Computed values

We ran GFN1-xTB (tight binding) on B2PAs (P-4m2) (at 8 GPa) and found that its mean atomic volume is 12.0 Å3/atom.
When AuLi2PSe4 (I-42m) is calculated with r2SCAN, the mean atomic volume is 23.0 Å3/atom.
When Mg2ScWSO5 (P1) is calculated with PBEsol, the mean atomic volume is 12.2 Å3/atom.
When the Rh-Sn-Pb compound Rh2Sn3Pb (Fmm2) is calculated with HSE06, the mean atomic volume is 20.0 Å3/atom.